Simulation summary

rev-vdW-DF2 predicts that the reaction MoO2(HBr)(NH2)Br* → MoO2(NH2)Br* + HBr* on Mo/N-terminated β-Mo2N(001) (remark: this method missed its lab check; the barrier may be far too high, as the path may not begin at the reactant's lowest pose; no saddle, as the path falls straight to the products) has an Ea along the proposed path (from the adsorbed reactant) of 2.82 eV.
PBEsol on rescaled r2SCAN geometries predicts that a freestanding 0.57-nm-thick (110)-oriented thin film of CuAl2 (I4/mcm) (5-atomic-layer slab with two Al-terminated surfaces, each cleaved 1.35 Å above the underlying Al layer, top side carrying an ordered F adlayer of 4.9 × 10¹⁴ atoms/cm²) has a Fermi-level DOS normalized per conductor atom of 0.431 states/(eV atom).
PBEsol on HSE06 geometries gives a nearest-neighbor Ti_{Si}–Va_{N} pair in beta-Si3N4 (charge -3, spin 1, on the N site with 3 Si at a mean 1.74 Å, about Cs symmetry, nucleus: Si with 3 N at 1.79 to 1.84 Å and 1 Ti at 2.48 Å, 2.48 Å from the atom with the most spin, mean of 2 alike) (remark: the ground state is unsure) a net unpaired spin inside the atomic Voronoi polyhedron of 0.118 electrons.
HSE06 ΔSCF on r2SCAN+rVV10 geometries predicts that a surface O atom (bonded to 2 Hf, and to Si of the adsorbate; 0.1 Å above the adsorbate-free surface's top heavy atom) beside reacted SiMe3(NHSiMe3) (split into C3H9Si (on O) and C3H10NSi (on Hf)) on bare m-HfO2(-111) surface (0.76 nm⁻² coverage) (remark: its lab check passed, but had no case like this; other products may be lower) has an O 1s core-level binding energy (CLBE, from the surface's pre-adsorption vacuum level, aligned to one measured peak) of 536.24 eV and a XPS chemical shift of O 1s from the substrate component of 0.75 eV.
DFT-PBEsol predicts that wurtzite-structure AlN containing 16.7 at.% magnesium and 16.7 at.% silicon relative to total cations ((0001) film, +2% biaxial strain, one Al32Mg8Si8N48 SQS) (remark: the same calculation in HSE06 missed its lab check) has a calculated band gap Eg (counting any defect levels) of 2.70 eV.
ωB97M-V//ωB97X-D3(BJ) gives the gas-phase dissociation HfCl3(O2CH)⁻ → HfCl3 + O2CH⁻ (remark: not checked against measurements) a ΔE_diss(0 K) of 3.22 eV.
PBE0-D3(BJ) predicts that the gas-phase reaction ZnMe2(C2H4) → ZnMe2 + C2H4 (remark: a ligand is only loosely held) has a reactant Zn-C distance to the leaving group of 3.221 Å, an overall Wiberg-Mayer bond order between the leaving ligand and the rest of the complex of 0.00, a Bader fragment charge of the leaving ligand before dissociation of 0.02 e and a vertical electronic dissociation energy (unrelaxed fragments) of 14 kJ/mol.
r2SCAN+rVV10 predicts that wz-ZnO with a cation-site Ca concentration of 8.33% ((0001) film, +3% biaxial strain, one Zn44Ca4O48 SQS) (remark: this method missed its lab check) has a basal-plane high-frequency permittivity ε∞,11, 3 ∥ c of 4.27 and a high-frequency dielectric constant parallel to the c axis of 4.24.
DFT-r2SCAN gives L12 LuPt3 (r2SCAN lattice parameters and atomic positions) a ballistic-limit conductance per cross-sectional area, current crossing the (001) plane of 0.699 ×10¹⁵ S/m², a ballistic-limit conductance per cross-sectional area, current crossing the (110) plane of 0.715 ×10¹⁵ S/m² and a ballistic-limit conductance per cross-sectional area, current crossing the (111) plane of 0.747 ×10¹⁵ S/m².
PBEsol on rescaled r2SCAN geometries predicts that a free-standing 0.68 nm thick (110) film of MoSi2 (I4/mmm) (3 atomic layers, with 5.6 H atoms/nm² adsorbed in an ordered layer on the top face) has a Fermi-level DOS normalized per conductor atom of 0.409 states/(eV atom).
HSE06 on r2SCAN geometries predicts that a Zn atom (neighbours O at 1.88, 1.95, 2.00 and 2.02 Å; nearest metal Ga at 2.56 Å; 3.62 Å from the defect) at an O vacancy holding one H (charge 0; as H on metal; the missing O was bonded to 1 Ga and 2 Zn; nearest metals Zn at 1.4 Å, Zn at 2.0 Å, Ga at 2.6 Å, Ga at 3.2 Å and Zn at 3.5 Å) in amorphous Ga-Zn mixed oxide with a molar Ga-to-Zn ratio of 1:2 (remark: not checked against measurements; a learned potential made the glass; the isotropic part lacks core polarization; this form is never the stable one in HSE06) has a zinc-67 isotropic hyperfine constant of -5.9 MHz, a ⁶⁷Zn hyperfine tensor eigenvalue closest to zero of -5.8 MHz, a ⁶⁷Zn hyperfine coupling Ayy (intermediate-magnitude principal value) of -5.8 MHz and a largest-magnitude ⁶⁷Zn A-tensor principal component of -6.3 MHz.
DFT-r2SCAN gives an O atom (bonded to 1 Ga and 2 Zn; 1.96 Å from the defect) at interstitial H (charge +1; as a hydroxyl; nearest metals Zn at 2.5 Å, Ga at 2.5 Å, Zn at 2.5 Å, Ga at 2.7 Å and Zn at 3.0 Å) in amorphous InGaZnO4 of low density (5.53 g/cm³) (remark: such values missed their lab check; a learned potential made the glass) a C_Q (e²qQ/h) of ¹⁷O of -3.45 MHz and an asymmetry ηQ of the quadrupole coupling tensor of 0.84.
r2SCAN-D4/SMD//B3LYP-D4 predicts that the aqueous cleavage of the Zn-O bond of Zn(OH)(H2O)2-OGa(OH)2(H2O) (a cluster model of an oxide of In, Ga, Zn or Sn, such as IGZO or ITO) by F⁻ (extra explicit waters: 3, etchant: 1 M, path: new group binds to the metal first) (remark: this method missed its lab check; the change with temperature is unreliable; the metal has fewer neighbors than in many solids, so may react far more easily than its film; the metal may hold too few waters; ωB97M-V's barriers on metals are below measured ones; forms with a further bridge, which can be much lower, were left out) has a log10 of the Eyring rate constant per bond (s⁻¹) at 80 °C and 1 M etchant of 8.6.
DFT-r2SCAN predicts that (100) cleavage through a layer of substitutional P on Si sites in Si (Fd-3m) (1.69 P atoms/nm² (1 per 4 primitive surface cells), charge-neutral supercell, cleaved between atomic layers 1.36 Å apart) (remark: on a k-mesh that may miss the band edges) has a calculated band gap at a rigid opening of 0.25 Å of 0.00 eV, a calculated band gap at a rigid opening of 0.45 Å of 0.00 eV, a calculated band gap at a rigid opening of 0.65 Å of 0.00 eV, a calculated band gap at a rigid opening of 0.9 Å of 0.00 eV, a calculated band gap at a rigid opening of 1.4 Å of 0.00 eV and a calculated band gap at a rigid opening of 2.2 Å of 0.00 eV.
DFT (LDA) predicts that the antipolar Pbca phase of ZrO2 with 6.25% Ti substitution on the cation sublattice (-3% biaxial strain relative to the polar phase's (111) plane, lowest-energy orientation for this phase, one Zr30Ti2O64 SQS cell) (remark: not checked against measurements) has a calculated band gap Eg (counting any defect levels) of 3.15 eV.
ωB97M-V//r2SCAN+rVV10 gives the reaction O-H* + MoO2Br2 → O-MoO2Br* + HBr on a-Ta2O5 with an OH site density of 4.7 sites/nm² (slab cell with a surface area of 1.27 nm²) (remark: r2SCAN+rVV10 missed its lab check on barriers; a lower path may exist; one patch of a glass that a learned potential made; the slab has a lower form) an ETS − E(separated reactants) of -0.85 eV.
CCSD(T)//ωB97X-D3(BJ) gives the gas-phase dissociative electron attachment e⁻ + ZnH(SH) → ZnH + SH⁻ (remark: not checked against measurements) a reaction threshold energy from thermochemistry at 0 K of 1.50 eV.
ωB97M-V//ωB97X-D3(BJ) predicts that the gas-phase dissociation CuH(vtms)⁻ → CuH⁻ + SiMe3(vinyl) (vtms: vinyltrimethylsilane) (remark: not checked against measurements) has a ΔE_diss(0 K) of 1.29 eV.
DD-PBE0 gives interstitial H in a non-crystalline In-Ga-Zn mixed oxide (In:Ga:Zn = 2:1:2 by moles of metal) (mean across sites) (remark: a learned potential made the glass; not checked against measurements) a lowest one-hop O–O proton transfer barrier, q = +1 of 0.80 eV.
transition-state theory on rev-vdW-DF2//r2SCAN+rVV10 predicts that the reaction Ge-H* + MoO2Cl2 → Ge-MoO2Cl* + HCl (ligand exchange on a hydrogen-ended surface) on Ge(100)-(2×1), with one H on each dimer atom (1.28 nm² cell) (remark: not checked against measurements) has a log10 of the number of barrier crossings per second per free site from the gas at 1 Torr, 100 °C of -7.9, a log10 of the number of barrier crossings per second per free site from the gas at 1 Torr, 200 °C of -6.0, a log10 of the number of barrier crossings per second per free site from the gas at 1 Torr, 300 °C of -4.7, a log10 of the number of barrier crossings per second per free site from the gas at 1 Torr, 400 °C of -3.8, a log10(k/s⁻¹) from the adsorbed state at 100 °C of -0.5 and a log10(k/s⁻¹) from the adsorbed state at 200 °C of 2.3.
DD-RSH-CAM gives W on B's site in zinc-blende BP (F-43m) a full width at half maximum of the emission band at room temperature for electron capture at charge +1 of 0.23 eV.
DD-PBE0 gives V_O in amorphous In-Ga-Zn-O (In:Ga:Zn = 1:3:6 at. ratio) (154-atom supercell, sample 4, EF at the CBM, referenced to ½O2) (remark: a learned potential made the glass; not checked against measurements; corrected for the glass's own relaxation) a formation energy at the most stable site in charge state +2 of 3.73 eV.
HSE06 ΔSCF on r2SCAN geometries predicts that F on O's site next to Sn on Zn's site in wurtzite ZnO (P63mc) (charge +1, atom: Sn with 3 O at 2.09 to 2.10 Å, part of the defect) (remark: such values missed their lab check, which had only other elements) has a ΔEB(Sn 3d) relative to Sn_Zn (q = +2) of -1.86 eV.
rev-vdW-DF2 gives the CF3C(O)2CHC(CF3)O/Cu(111) adsorption system (remark: this method missed its lab check) a formation energy ΔEf with respect to gaseous H2O, CH4, HF and H2 of 9.95 eV.